Calculated properties

compound; symmetry; case; method; remark; result; experimental value
MoRuTaTi; F-43m, #216; point defect Bi_Ta, substituted fraction x = 1/8; HSE06 hybrid DFT; -; ΔE_sub 2.05 eV; -
Cd5HgSbSe5; R3, #146; dopants far apart; r2SCAN meta-GGA; -; "lattice constant a 7.581 Å; unit-cell parameter c 43.27 Å; shortest Sb–Sb distance 8.435 Å"; -
Cs2Rb2OAt2; I4/mmm; (100) surface, 5.7 Å film; r2SCAN meta-GGA; -; CBM depth below vacuum 1.35 eV; -
Co7Ir5Rh2; P3m1, #156; point defect Pt_Co (site 6 of 7), 14.3% Pt-doped; DFT-LDA; -; "electronic DOS in a window of about ±0.4 eV centered on the Fermi energy 2.004 states/eV per atom; highest spin moment of any atom 0.002 Bohr magnetons; spin polarization P close to the Fermi level -6.95 %"; -
Zr3RuFe2; P4/mmm; (101) surface, 12.0 Å film; DFT (PBEsol); -; "mean nearest-neighbour distance 2.619 Å; extent of the slab's atomic coordinates along the surface normal 10.83 Å; shortest nearest-neighbor distance 2.465 Å"; -
Co8Ir4NiPt; C2, #5; -; DFT (PBEsol); doubtful: it relaxed to a cell whose proportions differ from the given one's by over 8%; ΔHf 0.02 eV per atom; -
ilmenite-type O3TiZn(10-11) surface; R-3, #148; 8.4 Å thick film; HISS; -; calculated lowest direct band-gap energy E_dir 5.344 eV; bulk O3TiZn (R-3): band gap 3.06 eV
AsErPPd; P4/nmm, #129; point defect Ge_As, 25% Ge-doped; v2-sregTM; -; "electronic DOS in a window of about ±0.4 eV centered on the Fermi energy 1.009 states/eV per atom; spin polarization P close to the Fermi level -37.78 %; net spin magnetization integrated over the cell 10.54 Bohr magnetons; highest spin moment of any atom 2.809 Bohr magnetons"; -
Mg5Rh6Bi; C2/m; neutral Mg vacancy (site 2 of 3), 36-atom cell; vdW-DF-C09; -; electronic DOS in a window of about ±0.4 eV centered on the Fermi energy 0.514 states/eV per atom; -
L12 Rh3Ta(111) surface; -; 4.4 Å thick film; r2SCAN+D3(BJ); -; electron work function 4.89 eV; -
AsNbOY(100) surface; P4/nmm, #129; 3.9 Å thick film; r2SCAN meta-GGA; -; electron work function 4.30 eV; -
AgCu2PSe4(100) surface; I-42m, #121; 8.6 Å thick film; DFT (PBEsol); -; calculated lowest direct band-gap energy E_dir 0.844 eV; -
Co4CuTi; F-43m, #216; point defect Zn_Cu, substituted fraction x = 1/4; MACE-MPA-0 (machine-learned potential); -; ΔE_sub -0.56 eV; -
MoP3TaW; P-6m2, #187; point defect Cr_Mo, substituted fraction x = 1/6; HSE06 hybrid DFT; -; electronic DOS in a window of about ±0.4 eV centered on the Fermi energy 0.364 states/eV per atom; -
Cl6K2SbTl; R3, #146; point defect Va_K^× (site 1 of 2), calculated in a cell of 30 atoms; HSE06 hybrid DFT; doubtful; "net spin magnetization integrated over the cell 0.500 Bohr magnetons; highest spin moment of any atom 0.130 Bohr magnetons"; -
ordered Cd0.6Hg0.4Se0.6S0.4; Cm, #8; -; HSE06 hybrid DFT; -; atomic volume 27.8 Å³/atom; -
SrPt3Ga2; P6/mmm; neutral Ga vacancy, 36-atom cell, from the pure elements; r2SCAN+SOC; doubtful: it includes the strain energy of another functional's geometry; formation enthalpy 1.99 eV; -
AgGe2Hf; P4/nmm, #129; -; r2SCAN meta-GGA; -; "lattice constant a 3.844 Å; unit-cell parameter c 9.602 Å"; -
GaMg4Rh; I4/mcm, #140; point defect Pb_Ga, substituted fraction x = 1/4; HSE06 hybrid DFT; -; electronic DOS in a window of about ±0.4 eV centered on the Fermi energy 0.301 states/eV per atom; -
H2InO5P(001) surface; P-1, #2; 13.0 Å thick film; r2SCAN meta-GGA; -; CBM depth below vacuum 3.58 eV; -
AgCrTe2; R-3m, #166; -; r2SCAN-L; -; "electronic DOS in a window of about ±0.2 eV centered on the Fermi energy 0.071 states/eV per atom; spin polarization P close to the Fermi level 88.33 %; highest spin moment of any atom 3.104 Bohr magnetons"; -
Au4Ga3Y2Zn; C222, #21; point defect Pd_Au (site 2 of 3), substituted fraction x = 1/12; optPBE-vdW; doubtful: it includes the strain energy of another functional's geometry; ΔE_sub -0.53 eV; -
PtRh5(110) surface; P4/mmm, #123; 3.8 Å thick film; vdW-DF-cx; -; electronic DOS in a window of about ±0.2 eV centered on the Fermi energy 2.247 states/eV per atom; -
W2Mo3S6Se4; Cm; neutral W vacancy (next to 3 S and 3 Se), 30-atom cell; TASK; doubtful: the moment doesn't fit the electron count, so bands are partly filled on this k-mesh; "net spin magnetization integrated over the cell 0.667 Bohr magnetons; highest spin moment of any atom 0.261 Bohr magnetons"; -
CaPd6Y; P-6m2, #187; point defect Va_Pd^× (site 1 of 2), pure-element reservoirs, 24-atom supercell; r2SCAN meta-GGA; -; formation enthalpy 1.16 eV; -
InY2Zn; -; film, in (110) orientation,, approx. thickness 10 Å, Sn instead of the outermost In; HSE06 hybrid DFT; -; calculated electronic band gap 0.00 eV; -
Sc7Hf2; P-31m; Y substituting for Sc (next to 2 Hf and 10 Sc), 14.3% Y; HSE06 hybrid DFT; -; electronic DOS in a window of about ±0.4 eV centered on the Fermi energy 1.103 states/eV per atom; -
Ge2HfNi(100) surface; P4/nmm, #129; 9.5 Å thick film; SOGGA; -; electron work function 4.33 eV; -
ZrNi2Si2; I4/mmm; Ir substituting for Ni, 1 in 10; BEEF-vdW; doubtful: it includes the strain energy of another functional's geometry; ΔE_sub -0.09 eV; -
ordered CoIn0.2Al0.8(110) surface; P4/mmm, #123; 4.0 Å thick film; PBEsol+SOC; -; total magnetic moment per atom 0.42 Bohr magnetons per atom; -
Co4TaW(10-10) surface; P-3m1, #164; 8.1 Å thick film; DFT (PBEsol); -; "mean nearest-neighbour distance 2.378 Å; extent of the slab's atomic coordinates along the surface normal 6.863 Å; shortest nearest-neighbor distance 2.198 Å"; -
AlGa2In3Sb6; P2, #3; point defect Al_Ga^×, pure-element reservoirs, 24-atom supercell; r2SCAN meta-GGA; -; formation enthalpy -0.12 eV; -